First-principles data

Q: What does DFT-LDA give for potassium vanadium telluride (K<sub>3</sub>VTe<sub>4</sub>) [I-43m]?
A: The elastic stiffness c11 is 34.87 GPa, the elastic stiffness c12 is 9.55 GPa and the elastic stiffness c44 is -1.87 GPa.